Relaxed structures from a DFT study of these cases:
- H2 adsorbed on amorphous Si3N4 with 4.3 NH2 and 4.3 NH per nm², carrying the product of N-H* + Ru(EtCp)(NC4H4) → N-Ru(EtCp)* + pyrrole
- the reaction Ru(EtCp)* + H2 → RuH* + EtCpH on amorphous Si3N4 with 4.3 NH2 and 4.3 NH per nm², carrying the product of N-H* + Ru(EtCp)(NC4H4) → N-Ru(EtCp)* + pyrrole
- the reaction Ru(EtCp)* + H2 → RuH(EtCp)* + H* (with that H on an atom that held the fragment) on amorphous Si3N4 with 4.3 NH2 and 4.3 NH per nm², carrying the product of N-H* + Ru(EtCp)(NC4H4) → N-Ru(EtCp)* + pyrrole

They can include metastable forms and reference structures, such as a clean host or a free molecule. Learned potentials proposed many of the starting structures, and made any amorphous part.

A slab (C7H36N46RuSi31), relaxed in r2SCAN+rVV10 with the first 39 atoms held:
121
Lattice="10.7284 0 0 0.5929 10.8538 0 0 0 27.5" pbc="T T F"
H 2.188 4.547 6
H 5.754 2.33 6.18
H 10.494 4.26 6.169
H 3.997 7.335 6.398
H 6.981 8.052 6.418
H 3.483 2.948 6.589
H 6.258 10.457 6.727
H 5.228 4.858 6.786
Si 1.007 4.578 6.898
H 1.956 8.568 7.009
H 10.335 1.802 7.178
N 3.734 6.919 7.282
Si 5.192 1.868 7.478
N 3.711 2.662 7.536
N 8.811 6.255 7.483
H 2.967 10.382 7.474
N 5.474 0.144 7.553
H 8.732 0.884 7.606
H 11.187 8.916 7.608
N 0.959 6.191 7.706
Si 7.428 7.49 7.714
N 8.138 0.096 7.828
Si 4.791 5.75 7.882
Si 2.231 7.385 7.867
N 10.335 8.554 8.019
N 1.193 3.546 8.276
Si 10.277 6.88 8.401
N 3.258 10.443 8.433
Si 10.619 2.415 8.501
N 6.178 6.616 8.522
Si 6.696 0.455 8.708
N 6.376 2.136 8.84
Si 2.89 3.427 8.774
Si 9.291 9.658 8.783
Si 8.696 4.95 8.914
N 7.897 8.588 8.904
N 9.094 3.269 8.985
N 3.942 4.813 9.137
N 2.371 7.853 9.543
Si 2.248 0.79 9.619
N 0.52 1.119 9.562
Si 3.49 9.26 9.63
Si 7.499 3.034 9.832
N 9.804 5.963 9.779
N 7.27 4.74 9.877
N 3.064 2.259 9.997
N 4.984 8.627 10.009
Si 6.644 8.917 10.041
Si 6.439 6.204 10.21
N 9.642 10.45 10.353
N 7.101 10.531 10.353
Si 3.925 5.109 10.825
N 3.414 10.555 10.814
Si 10.518 0.25 10.919
Si 1.947 7.074 11.109
N 7.096 7.586 11.068
N 5.031 6.292 11.248
N 2.298 5.353 11.291
N 7.798 2.481 11.45
Si 10.017 5.738 11.435
Si 8.406 10.326 11.545
Si 3.648 2.456 11.62
N 4.63 3.799 11.597
Si 4.696 7.945 11.623
N 0.947 9.676 11.668
N 10.518 4.113 11.789
N 11.081 7.056 11.771
N 3.034 7.988 12.142
N 4.74 1.28 12.236
N 10.495 1.361 12.269
Si 9.444 2.767 12.27
Si 4.383 10.711 12.263
Si 1.43 4.243 12.373
Si 6.454 1.799 12.528
H 5.106 4.014 12.47
N 8.682 5.962 12.472
Si 10.638 8.561 12.502
N 2.22 2.708 12.581
Si 7.88 7.449 12.562
N 8.93 8.863 12.566
N 5.266 9.277 12.588
N 7.381 0.422 12.885
Si 2.16 9.357 12.856
H 8.583 5.301 13.233
Si 1.283 1.39 13.261
N 2.955 10.825 13.328
H 5.777 9.148 13.456
N 6.221 2.91 13.811
H 7.954 10.786 13.785
N 9.084 3.196 13.921
N 0.923 8.755 13.91
N 1.287 4.84 14.006
H 0.91 5.778 14.08
N 7.11 7.628 14.058
H 7.034 3.378 14.193
H 9.853 3.734 14.315
H 8.913 2.403 14.531
H 5.488 2.732 14.48
H 2.141 4.794 14.549
H 6.44 6.99 14.466
H 1.052 8.054 14.622
N 0.86 1.631 14.91
Ru 8.291 8.923 14.949
H 0.675 2.577 15.212
H 9.664 0.181 15.544
H 1.512 1.19 15.543
H 7.031 0.71 15.913
H 8.87 5.977 15.862
C 9.527 10.392 16.019
C 8.136 10.651 16.188
H 10.73 8.577 16.465
C 9.771 9.071 16.481
C 7.525 9.498 16.811
C 9.163 6.051 16.912
H 10.237 6.248 16.946
C 8.541 8.505 16.99
H 6.486 9.401 17.095
H 8.99 5.086 17.391
H 7.306 6.902 17.605
C 8.37 7.154 17.609
H 8.67 7.208 18.663

A slab (C7H38N46RuSi31), relaxed in r2SCAN+rVV10 with the first 39 atoms held:
123
Lattice="10.7284 0 0 0.5929 10.8538 0 0 0 27.5" pbc="T T F"
H 2.188 4.547 6
H 5.754 2.33 6.18
H 10.494 4.26 6.169
H 3.997 7.335 6.398
H 6.981 8.052 6.418
H 3.483 2.948 6.589
H 6.258 10.457 6.727
H 5.228 4.858 6.786
Si 1.007 4.578 6.898
H 1.956 8.568 7.009
H 10.335 1.802 7.178
N 3.734 6.919 7.282
Si 5.192 1.868 7.478
N 3.711 2.662 7.536
N 8.811 6.255 7.483
H 2.967 10.382 7.474
N 5.474 0.144 7.553
H 8.732 0.884 7.606
H 11.187 8.916 7.608
N 0.959 6.191 7.706
Si 7.428 7.49 7.714
N 8.138 0.096 7.828
Si 4.791 5.75 7.882
Si 2.231 7.385 7.867
N 10.335 8.554 8.019
N 1.193 3.546 8.276
Si 10.277 6.88 8.401
N 3.258 10.443 8.433
Si 10.619 2.415 8.501
N 6.178 6.616 8.522
Si 6.696 0.455 8.708
N 6.376 2.136 8.84
Si 2.89 3.427 8.774
Si 9.291 9.658 8.783
Si 8.696 4.95 8.914
N 7.897 8.588 8.904
N 9.094 3.269 8.985
N 3.942 4.813 9.137
N 2.371 7.853 9.543
Si 2.248 0.789 9.622
N 0.52 1.129 9.575
Si 3.494 9.258 9.627
Si 7.493 3.038 9.837
N 9.802 5.954 9.78
N 7.27 4.744 9.875
N 3.061 2.263 9.998
N 4.987 8.621 10.01
Si 6.647 8.912 10.042
Si 6.44 6.205 10.211
N 7.1 10.528 10.348
N 9.641 10.453 10.347
Si 3.932 5.109 10.827
N 3.417 10.549 10.809
Si 10.506 0.263 10.923
Si 1.954 7.081 11.102
N 7.11 7.58 11.073
N 5.035 6.294 11.249
N 2.31 5.364 11.3
Si 10.043 5.741 11.434
N 7.769 2.512 11.467
Si 8.404 10.313 11.537
Si 3.644 2.458 11.616
N 4.634 3.802 11.617
Si 4.697 7.946 11.628
N 11.085 7.084 11.72
N 0.957 9.7 11.668
N 10.534 4.106 11.805
N 3.036 7.99 12.145
N 4.735 1.275 12.199
N 10.459 1.364 12.292
Si 9.411 2.782 12.287
Si 4.383 10.71 12.256
Si 1.445 4.271 12.392
Si 6.437 1.784 12.542
H 5.063 4.048 12.504
N 8.709 5.972 12.494
Si 10.652 8.568 12.48
N 2.219 2.705 12.583
Si 7.905 7.467 12.564
N 8.952 8.879 12.56
N 5.258 9.274 12.595
N 7.314 0.373 12.857
Si 2.162 9.365 12.858
Si 1.269 1.405 13.226
N 2.952 10.842 13.321
H 8.961 5.619 13.409
H 5.826 9.172 13.43
H 7.586 0.062 13.789
N 6.13 2.775 13.924
N 8.951 3.053 13.94
N 1.393 5.065 13.931
N 0.926 8.741 13.903
H 8.417 3.904 14.06
H 2.154 5.704 14.117
N 7.154 7.648 14.067
H 5.265 2.542 14.391
H 4.482 6.029 14.366
H 9.765 3.078 14.549
H 6.494 7.004 14.479
H 1.056 7.965 14.537
H 6.894 2.854 14.578
H 1.251 4.461 14.73
H 4.761 5.441 14.73
N 0.779 1.845 14.832
Ru 8.257 9.009 14.958
H 0.082 1.219 15.222
H 8.673 0.865 15.511
H 1.559 1.864 15.479
H 10.286 6.547 15.687
C 8.952 10.804 15.997
H 6.143 0.253 16.147
H 10.822 9.608 16.143
C 9.766 9.695 16.347
C 7.595 10.473 16.322
C 10.527 6.705 16.741
H 0.695 7.328 16.791
C 8.926 8.667 16.916
C 7.577 9.17 16.926
H 10.776 5.737 17.181
H 6.71 8.65 17.308
H 8.503 6.675 17.477
C 9.362 7.352 17.479
H 9.634 7.5 18.532

A slab (C7H38N46RuSi31), relaxed in r2SCAN+rVV10 with the first 39 atoms held:
123
Lattice="10.7284 0 0 0.5929 10.8538 0 0 0 27.5" pbc="T T F"
H 2.188 4.547 6
H 5.754 2.33 6.18
H 10.494 4.26 6.169
H 3.997 7.335 6.398
H 6.981 8.052 6.418
H 3.483 2.948 6.589
H 6.258 10.457 6.727
H 5.228 4.858 6.786
Si 1.007 4.578 6.898
H 1.956 8.568 7.009
H 10.335 1.802 7.178
N 3.734 6.919 7.282
Si 5.192 1.868 7.478
N 3.711 2.662 7.536
N 8.811 6.255 7.483
H 2.967 10.382 7.474
N 5.474 0.144 7.553
H 8.732 0.884 7.606
H 11.187 8.916 7.608
N 0.959 6.191 7.706
Si 7.428 7.49 7.714
N 8.138 0.096 7.828
Si 4.791 5.75 7.882
Si 2.231 7.385 7.867
N 10.335 8.554 8.019
N 1.193 3.546 8.276
Si 10.277 6.88 8.401
N 3.258 10.443 8.433
Si 10.619 2.415 8.501
N 6.178 6.616 8.522
Si 6.696 0.455 8.708
N 6.376 2.136 8.84
Si 2.89 3.427 8.774
Si 9.291 9.658 8.783
Si 8.696 4.95 8.914
N 7.897 8.588 8.904
N 9.094 3.269 8.985
N 3.942 4.813 9.137
N 2.371 7.853 9.543
Si 2.249 0.79 9.62
N 0.521 1.119 9.562
Si 3.49 9.26 9.63
Si 7.499 3.034 9.832
N 9.803 5.964 9.778
N 7.271 4.741 9.877
N 3.064 2.259 9.998
N 4.985 8.628 10.007
Si 6.645 8.918 10.041
Si 6.439 6.204 10.21
N 7.102 10.531 10.353
N 9.643 10.45 10.352
Si 3.926 5.107 10.826
N 3.415 10.555 10.814
Si 10.519 0.251 10.919
Si 1.949 7.073 11.109
N 7.094 7.588 11.071
N 5.031 6.292 11.246
N 2.301 5.352 11.299
N 7.796 2.48 11.449
Si 10.017 5.738 11.433
Si 8.409 10.326 11.545
Si 3.648 2.456 11.62
N 4.634 3.797 11.596
Si 4.7 7.946 11.621
N 0.949 9.676 11.668
N 10.516 4.111 11.783
N 11.082 7.055 11.767
N 3.038 7.986 12.142
N 4.739 1.279 12.237
N 10.495 1.362 12.269
Si 9.442 2.767 12.269
Si 4.383 10.711 12.264
Si 1.425 4.241 12.374
Si 6.454 1.798 12.528
H 5.102 4.015 12.472
N 8.685 5.965 12.474
Si 10.641 8.56 12.5
N 2.22 2.709 12.583
Si 7.882 7.452 12.564
N 8.935 8.863 12.563
N 5.266 9.276 12.589
N 7.38 0.42 12.884
Si 2.162 9.356 12.855
H 8.577 5.297 13.227
Si 1.283 1.391 13.262
N 2.954 10.825 13.329
H 5.786 9.151 13.452
N 6.219 2.906 13.814
H 7.961 10.788 13.786
N 9.08 3.2 13.918
N 0.928 8.747 13.908
N 1.256 4.827 14.008
H 0.838 5.747 14.089
N 7.118 7.636 14.061
H 7.027 3.38 14.198
H 4.149 6.055 14.204
H 9.857 3.724 14.314
H 8.897 2.409 14.526
H 5.482 2.729 14.478
H 6.444 7.004 14.472
H 2.106 4.812 14.558
H 1.063 8.031 14.605
H 4.499 5.595 14.675
N 0.859 1.636 14.91
Ru 8.303 8.929 14.949
H 0.701 2.588 15.213
H 9.584 0.274 15.532
H 1.493 1.174 15.546
H 9.082 6.026 15.809
H 6.929 0.668 15.944
C 9.484 10.449 16.012
C 8.083 10.633 16.203
H 10.787 8.699 16.42
C 9.805 9.141 16.462
C 7.542 9.447 16.829
C 9.376 6.096 16.859
H 10.437 6.353 16.894
C 8.613 8.507 16.981
H 6.516 9.295 17.132
H 9.26 5.113 17.32
H 7.478 6.826 17.58
C 8.526 7.14 17.58
H 8.831 7.195 18.633

A slab (C7H36N46RuSi31), relaxed in r2SCAN+rVV10 with the first 39 atoms held:
121
Lattice="10.7284 0 0 0.5929 10.8538 0 0 0 27.5" pbc="T T F"
H 2.188 4.547 6
H 5.754 2.33 6.18
H 10.494 4.26 6.169
H 3.997 7.335 6.398
H 6.981 8.052 6.418
H 3.483 2.948 6.589
H 6.258 10.457 6.727
H 5.228 4.858 6.786
Si 1.007 4.578 6.898
H 1.956 8.568 7.009
H 10.335 1.802 7.178
N 3.734 6.919 7.282
Si 5.192 1.868 7.478
N 3.711 2.662 7.536
N 8.811 6.255 7.483
H 2.967 10.382 7.474
N 5.474 0.144 7.553
H 8.732 0.884 7.606
H 11.187 8.916 7.608
N 0.959 6.191 7.706
Si 7.428 7.49 7.714
N 8.138 0.096 7.828
Si 4.791 5.75 7.882
Si 2.231 7.385 7.867
N 10.335 8.554 8.019
N 1.193 3.546 8.276
Si 10.277 6.88 8.401
N 3.258 10.443 8.433
Si 10.619 2.415 8.501
N 6.178 6.616 8.522
Si 6.696 0.455 8.708
N 6.376 2.136 8.84
Si 2.89 3.427 8.774
Si 9.291 9.658 8.783
Si 8.696 4.95 8.914
N 7.897 8.588 8.904
N 9.094 3.269 8.985
N 3.942 4.813 9.137
N 2.371 7.853 9.543
Si 2.261 0.796 9.616
N 0.54 1.136 9.556
Si 3.483 9.262 9.63
Si 7.498 3.027 9.841
N 9.794 5.97 9.784
N 7.276 4.739 9.895
N 3.077 2.262 10
N 4.978 8.63 9.999
Si 6.639 8.918 10.036
Si 6.425 6.2 10.214
N 7.101 10.531 10.344
N 9.645 10.525 10.315
Si 3.923 5.09 10.826
N 3.422 10.56 10.811
Si 10.528 0.269 10.897
Si 1.967 7.062 11.103
N 7.03 7.592 11.092
N 5.013 6.28 11.246
N 2.298 5.336 11.285
Si 10.022 5.75 11.442
N 7.793 2.453 11.462
Si 8.425 10.336 11.509
Si 3.651 2.45 11.629
N 4.637 3.788 11.603
Si 4.714 7.943 11.611
N 0.96 9.677 11.607
N 10.505 4.117 11.794
N 11.11 7.045 11.759
N 3.042 7.988 12.141
N 4.738 1.271 12.254
N 10.496 1.359 12.263
Si 9.443 2.761 12.275
Si 4.374 10.708 12.265
Si 1.424 4.239 12.368
Si 10.632 8.568 12.418
N 8.955 8.856 12.361
Si 6.458 1.768 12.549
H 5.116 4.004 12.473
N 8.725 6.033 12.52
N 2.214 2.703 12.584
Si 7.9 7.513 12.552
N 5.265 9.28 12.589
Si 2.144 9.36 12.827
N 7.386 0.378 12.905
H 8.531 5.331 13.222
Si 1.274 1.385 13.263
N 2.941 10.819 13.323
H 5.761 9.161 13.463
H 7.843 10.646 13.72
N 6.226 2.891 13.825
N 9.086 3.185 13.927
N 0.869 8.794 13.865
N 1.299 4.858 13.998
H 0.976 5.819 14.035
N 7.016 7.575 14.034
H 6.186 6.974 14.087
H 7.054 3.332 14.21
H 9.837 3.758 14.305
H 8.967 2.385 14.538
H 5.509 2.693 14.505
H 2.161 4.793 14.527
H 1.003 8.111 14.595
N 0.839 1.623 14.91
H 0.667 2.569 15.22
H 9.709 9.873 15.362
H 1.469 1.159 15.548
Ru 7.592 8.037 15.824
H 10.296 7.293 15.926
C 9.24 9.273 16.13
H 8.376 4.979 16.345
C 9.573 7.908 16.441
H 10.08 5.085 16.778
C 8.211 9.678 17.053
H 7.725 10.641 17.075
C 9.072 4.983 17.187
C 8.748 7.472 17.534
H 9.015 4.015 17.686
C 7.931 8.582 17.912
C 8.743 6.114 18.158
H 7.761 5.943 18.61
H 7.159 8.553 18.667
H 9.463 6.105 18.986

A slab (C7H38N46RuSi31), relaxed in r2SCAN+rVV10 with the first 39 atoms held:
123
Lattice="10.7284 0 0 0.5929 10.8538 0 0 0 27.5" pbc="T T F"
H 2.188 4.547 6
H 5.754 2.33 6.18
H 10.494 4.26 6.169
H 3.997 7.335 6.398
H 6.981 8.052 6.418
H 3.483 2.948 6.589
H 6.258 10.457 6.727
H 5.228 4.858 6.786
Si 1.007 4.578 6.898
H 1.956 8.568 7.009
H 10.335 1.802 7.178
N 3.734 6.919 7.282
Si 5.192 1.868 7.478
N 3.711 2.662 7.536
N 8.811 6.255 7.483
H 2.967 10.382 7.474
N 5.474 0.144 7.553
H 8.732 0.884 7.606
H 11.187 8.916 7.608
N 0.959 6.191 7.706
Si 7.428 7.49 7.714
N 8.138 0.096 7.828
Si 4.791 5.75 7.882
Si 2.231 7.385 7.867
N 10.335 8.554 8.019
N 1.193 3.546 8.276
Si 10.277 6.88 8.401
N 3.258 10.443 8.433
Si 10.619 2.415 8.501
N 6.178 6.616 8.522
Si 6.696 0.455 8.708
N 6.376 2.136 8.84
Si 2.89 3.427 8.774
Si 9.291 9.658 8.783
Si 8.696 4.95 8.914
N 7.897 8.588 8.904
N 9.094 3.269 8.985
N 3.942 4.813 9.137
N 2.371 7.853 9.543
Si 2.248 0.79 9.619
N 0.52 1.119 9.562
Si 3.49 9.26 9.63
Si 7.499 3.034 9.832
N 9.803 5.963 9.779
N 7.271 4.74 9.877
N 3.064 2.259 9.997
N 4.984 8.627 10.009
Si 6.644 8.917 10.04
Si 6.439 6.204 10.211
N 9.642 10.45 10.353
N 7.101 10.531 10.353
Si 3.925 5.108 10.826
N 3.414 10.555 10.813
Si 10.518 0.251 10.919
Si 1.948 7.074 11.109
N 7.095 7.587 11.069
N 5.031 6.292 11.248
N 2.299 5.353 11.292
Si 10.018 5.739 11.435
N 7.797 2.482 11.45
Si 8.407 10.325 11.546
Si 3.647 2.456 11.62
N 4.63 3.798 11.597
Si 4.697 7.944 11.624
N 0.948 9.677 11.668
N 10.518 4.113 11.789
N 11.081 7.056 11.77
N 3.035 7.988 12.141
N 4.739 1.279 12.236
N 10.494 1.362 12.268
Si 9.443 2.768 12.27
Si 4.383 10.711 12.26
Si 1.429 4.244 12.373
Si 6.454 1.799 12.529
H 5.103 4.013 12.472
N 8.682 5.963 12.473
Si 10.639 8.561 12.501
N 2.219 2.708 12.581
Si 7.88 7.45 12.563
N 8.932 8.863 12.565
N 5.265 9.277 12.589
N 7.379 0.42 12.885
Si 2.161 9.356 12.855
H 8.583 5.301 13.232
Si 1.281 1.391 13.26
N 2.955 10.825 13.328
H 5.782 9.152 13.454
N 6.219 2.909 13.813
H 7.959 10.789 13.787
N 9.084 3.198 13.921
N 0.924 8.754 13.909
N 1.287 4.838 14.006
H 0.907 5.775 14.085
N 7.112 7.631 14.058
H 7.033 3.377 14.193
H 9.854 3.732 14.315
H 8.91 2.406 14.531
H 5.497 2.716 14.489
H 6.442 6.993 14.469
H 2.14 4.791 14.55
H 1.055 8.048 14.617
N 0.858 1.632 14.909
Ru 8.295 8.923 14.951
H 0.684 2.579 15.214
H 3.996 0.574 15.419
H 9.626 0.222 15.547
H 1.5 1.18 15.545
H 8.977 5.995 15.831
H 6.982 0.687 15.933
H 4.381 0.751 16.033
C 9.506 10.414 16.022
C 8.11 10.638 16.2
H 10.756 8.629 16.447
C 9.786 9.098 16.475
C 7.531 9.468 16.822
C 9.267 6.066 16.882
H 10.335 6.296 16.919
C 8.573 8.499 16.987
H 6.497 9.344 17.112
H 9.125 5.09 17.35
H 7.385 6.853 17.584
C 8.442 7.137 17.591
H 8.739 7.188 18.646

A slab (C7H38N46RuSi31), relaxed in r2SCAN+rVV10 with the first 39 atoms held:
123
Lattice="10.7284 0 0 0.5929 10.8538 0 0 0 27.5" pbc="T T F"
H 2.188 4.547 6
H 5.754 2.33 6.18
H 10.494 4.26 6.169
H 3.997 7.335 6.398
H 6.981 8.052 6.418
H 3.483 2.948 6.589
H 6.258 10.457 6.727
H 5.228 4.858 6.786
Si 1.007 4.578 6.898
H 1.956 8.568 7.009
H 10.335 1.802 7.178
N 3.734 6.919 7.282
Si 5.192 1.868 7.478
N 3.711 2.662 7.536
N 8.811 6.255 7.483
H 2.967 10.382 7.474
N 5.474 0.144 7.553
H 8.732 0.884 7.606
H 11.187 8.916 7.608
N 0.959 6.191 7.706
Si 7.428 7.49 7.714
N 8.138 0.096 7.828
Si 4.791 5.75 7.882
Si 2.231 7.385 7.867
N 10.335 8.554 8.019
N 1.193 3.546 8.276
Si 10.277 6.88 8.401
N 3.258 10.443 8.433
Si 10.619 2.415 8.501
N 6.178 6.616 8.522
Si 6.696 0.455 8.708
N 6.376 2.136 8.84
Si 2.89 3.427 8.774
Si 9.291 9.658 8.783
Si 8.696 4.95 8.914
N 7.897 8.588 8.904
N 9.094 3.269 8.985
N 3.942 4.813 9.137
N 2.371 7.853 9.543
Si 2.248 0.79 9.62
N 0.52 1.119 9.562
Si 3.489 9.261 9.63
Si 7.499 3.033 9.832
N 9.804 5.963 9.779
N 7.27 4.74 9.877
N 3.064 2.259 9.998
N 4.984 8.628 10.008
Si 6.644 8.917 10.04
Si 6.439 6.204 10.21
N 9.642 10.45 10.353
N 7.101 10.531 10.353
Si 3.925 5.108 10.826
N 3.414 10.555 10.814
Si 10.518 0.25 10.92
Si 1.947 7.074 11.108
N 7.095 7.586 11.067
N 5.031 6.292 11.248
N 2.299 5.353 11.292
Si 10.017 5.738 11.435
N 7.798 2.481 11.45
Si 8.407 10.324 11.546
Si 3.648 2.456 11.62
N 4.631 3.799 11.597
Si 4.697 7.945 11.621
N 0.947 9.675 11.668
N 10.518 4.113 11.789
N 11.081 7.055 11.771
N 3.035 7.988 12.141
N 4.74 1.279 12.236
N 10.495 1.361 12.269
Si 9.444 2.767 12.27
Si 4.383 10.711 12.264
Si 1.43 4.244 12.374
Si 6.455 1.798 12.528
H 5.105 4.014 12.471
N 8.681 5.962 12.472
Si 10.638 8.56 12.503
N 2.22 2.708 12.582
Si 7.879 7.449 12.562
N 8.931 8.862 12.565
N 5.265 9.276 12.588
N 7.381 0.42 12.885
Si 2.16 9.358 12.856
H 8.581 5.3 13.231
Si 1.283 1.39 13.261
N 2.955 10.825 13.328
H 5.776 9.146 13.457
N 6.221 2.908 13.813
H 7.959 10.787 13.787
N 9.085 3.195 13.922
N 0.924 8.755 13.91
N 1.288 4.839 14.006
H 0.912 5.778 14.085
N 7.108 7.628 14.056
H 7.032 3.377 14.196
H 9.853 3.733 14.315
H 8.914 2.402 14.531
H 5.487 2.728 14.48
H 6.439 6.99 14.466
H 2.14 4.79 14.551
H 1.055 8.057 14.625
H 3.639 7.084 14.682
N 0.86 1.63 14.91
Ru 8.293 8.918 14.948
H 0.675 2.576 15.214
H 3.799 7.059 15.411
H 1.512 1.188 15.543
H 9.674 0.164 15.557
H 8.954 5.994 15.846
H 7.045 0.706 15.928
C 9.533 10.376 16.028
C 8.144 10.641 16.196
H 10.725 8.551 16.463
C 9.771 9.051 16.483
C 7.525 9.488 16.812
C 9.184 6.041 16.913
H 10.254 6.231 17.017
C 8.536 8.488 16.986
H 6.486 9.394 17.093
H 8.979 5.065 17.356
H 7.293 6.87 17.539
C 8.355 7.131 17.588
H 8.611 7.178 18.654

A slab (C7H36N46RuSi31), relaxed in r2SCAN+rVV10 with the first 39 atoms held:
121
Lattice="10.7284 0 0 0.5929 10.8538 0 0 0 27.5" pbc="T T F"
H 2.188 4.547 6
H 5.754 2.33 6.18
H 10.494 4.26 6.169
H 3.997 7.335 6.398
H 6.981 8.052 6.418
H 3.483 2.948 6.589
H 6.258 10.457 6.727
H 5.228 4.858 6.786
Si 1.007 4.578 6.898
H 1.956 8.568 7.009
H 10.335 1.802 7.178
N 3.734 6.919 7.282
Si 5.192 1.868 7.478
N 3.711 2.662 7.536
N 8.811 6.255 7.483
H 2.967 10.382 7.474
N 5.474 0.144 7.553
H 8.732 0.884 7.606
H 11.187 8.916 7.608
N 0.959 6.191 7.706
Si 7.428 7.49 7.714
N 8.138 0.096 7.828
Si 4.791 5.75 7.882
Si 2.231 7.385 7.867
N 10.335 8.554 8.019
N 1.193 3.546 8.276
Si 10.277 6.88 8.401
N 3.258 10.443 8.433
Si 10.619 2.415 8.501
N 6.178 6.616 8.522
Si 6.696 0.455 8.708
N 6.376 2.136 8.84
Si 2.89 3.427 8.774
Si 9.291 9.658 8.783
Si 8.696 4.95 8.914
N 7.897 8.588 8.904
N 9.094 3.269 8.985
N 3.942 4.813 9.137
N 2.371 7.853 9.543
Si 2.245 0.789 9.62
N 0.516 1.121 9.57
Si 3.49 9.259 9.629
Si 7.497 3.035 9.831
N 9.812 5.952 9.783
N 7.268 4.741 9.872
N 3.062 2.258 9.995
N 4.983 8.625 10.012
Si 6.644 8.914 10.041
Si 6.439 6.204 10.211
N 9.635 10.448 10.355
N 7.096 10.53 10.35
Si 3.919 5.119 10.82
N 3.412 10.553 10.811
Si 10.508 0.252 10.923
Si 1.944 7.083 11.105
N 7.103 7.583 11.066
N 2.292 5.365 11.271
N 5.032 6.293 11.252
Si 10.032 5.731 11.445
N 7.787 2.491 11.453
Si 8.397 10.324 11.546
Si 3.644 2.454 11.615
N 4.623 3.803 11.594
Si 4.691 7.945 11.628
N 0.944 9.68 11.668
N 10.544 4.109 11.831
N 11.08 7.067 11.768
N 3.03 7.995 12.142
N 4.735 1.278 12.223
N 10.473 1.356 12.283
Si 9.43 2.784 12.282
Si 4.379 10.711 12.259
Si 1.473 4.272 12.4
Si 6.44 1.802 12.523
H 5.046 4.057 12.478
N 8.686 5.955 12.471
Si 10.633 8.566 12.501
N 2.224 2.701 12.582
Si 7.886 7.44 12.56
N 8.924 8.866 12.577
N 5.266 9.278 12.588
N 7.363 0.424 12.877
Si 2.158 9.365 12.856
Si 1.271 1.406 13.227
H 8.648 5.308 13.254
N 2.95 10.838 13.321
H 5.765 9.154 13.463
H 7.951 10.796 13.78
N 6.196 2.831 13.872
N 8.998 3.229 13.905
N 0.915 8.771 13.912
N 1.629 4.997 13.954
H 1.349 5.964 14.039
H 6.806 3.599 14.103
N 7.106 7.608 14.054
H 5.291 2.875 14.311
H 8.421 2.559 14.399
H 6.419 6.978 14.448
H 9.844 3.356 14.454
H 1.03 8.082 14.639
H 1.306 4.46 14.747
N 0.81 1.867 14.834
Ru 8.226 8.935 14.961
H 0.109 1.264 15.248
H 8.809 0.707 15.516
H 1.605 1.879 15.463
H 9.89 6.352 15.614
C 9.011 10.685 16.012
H 6.23 0.29 16.124
H 10.802 9.392 16.221
C 7.63 10.449 16.309
C 9.745 9.53 16.381
C 10.227 6.466 16.648
H 0.452 7 16.642
C 8.83 8.563 16.936
C 7.517 9.15 16.919
H 10.411 5.473 17.062
H 6.612 8.695 17.295
H 8.265 6.614 17.528
C 9.18 7.211 17.472
H 9.538 7.324 18.503

A slab (H28N46RuSi31), relaxed in r2SCAN+rVV10 with the first 39 atoms held:
106
Lattice="10.7284 0 0 0.5929 10.8538 0 0 0 27.5" pbc="T T F"
H 2.188 4.547 6
H 5.754 2.33 6.18
H 10.494 4.26 6.169
H 3.997 7.335 6.398
H 6.981 8.052 6.418
H 3.483 2.948 6.589
H 6.258 10.457 6.727
H 5.228 4.858 6.786
Si 1.007 4.578 6.898
H 1.956 8.568 7.009
H 10.335 1.802 7.178
N 3.734 6.919 7.282
Si 5.192 1.868 7.478
N 3.711 2.662 7.536
N 8.811 6.255 7.483
H 2.967 10.382 7.474
N 5.474 0.144 7.553
H 8.732 0.884 7.606
H 11.187 8.916 7.608
N 0.959 6.191 7.706
Si 7.428 7.49 7.714
N 8.138 0.096 7.828
Si 4.791 5.75 7.882
Si 2.231 7.385 7.867
N 10.335 8.554 8.019
N 1.193 3.546 8.276
Si 10.277 6.88 8.401
N 3.258 10.443 8.433
Si 10.619 2.415 8.501
N 6.178 6.616 8.522
Si 6.696 0.455 8.708
N 6.376 2.136 8.84
Si 2.89 3.427 8.774
Si 9.291 9.658 8.783
Si 8.696 4.95 8.914
N 7.897 8.588 8.904
N 9.094 3.269 8.985
N 3.942 4.813 9.137
N 2.371 7.853 9.543
Si 2.267 0.795 9.619
N 0.545 1.137 9.565
Si 3.487 9.26 9.628
Si 7.497 3.025 9.842
N 9.792 5.975 9.793
N 7.271 4.734 9.888
N 3.079 2.263 10.001
N 4.979 8.625 9.993
Si 6.633 8.916 10.035
Si 6.428 6.199 10.22
N 7.095 10.536 10.33
N 9.654 10.542 10.305
Si 3.925 5.098 10.822
N 3.43 10.555 10.81
Si 10.537 0.269 10.909
Si 1.972 7.062 11.106
N 7.034 7.599 11.096
N 5.013 6.288 11.243
N 2.301 5.344 11.271
N 7.8 2.43 11.463
Si 9.997 5.748 11.458
Si 8.416 10.396 11.474
Si 3.66 2.457 11.625
N 4.649 3.795 11.59
Si 4.707 7.947 11.622
N 0.96 9.688 11.656
N 10.515 4.128 11.833
N 0.394 7.02 11.791
N 3.034 8.005 12.137
N 4.756 1.275 12.236
N 10.494 1.367 12.271
Si 9.443 2.781 12.284
N 8.989 8.867 12.264
Si 4.4 10.709 12.262
Si 1.457 4.281 12.403
H 5.1 4.035 12.467
N 8.622 5.989 12.468
Si 10.693 8.526 12.467
Si 6.455 1.777 12.554
N 2.233 2.723 12.591
Si 7.895 7.529 12.563
N 5.25 9.27 12.608
Si 2.186 9.403 12.838
N 7.363 0.356 12.925
Si 1.286 1.418 13.231
N 2.379 0.018 13.306
H 8.644 5.396 13.291
H 5.925 9.129 13.374
H 7.564 10.544 13.591
N 6.209 2.867 13.84
N 9.017 3.189 13.919
N 1.534 4.972 13.98
N 0.989 8.812 13.964
H 1 5.813 14.149
N 7.358 8.165 14.069
H 6.919 3.502 14.17
Ru 9.351 8.798 14.319
H 8.573 2.434 14.432
H 5.373 2.827 14.398
H 9.858 3.436 14.432
H 9.734 7.303 14.485
H 1.252 8.018 14.535
H 1.41 4.315 14.74
N 0.792 1.806 14.844
H 7.015 7.53 14.782
H 10.701 1.291 15.144
H 1.526 1.628 15.519
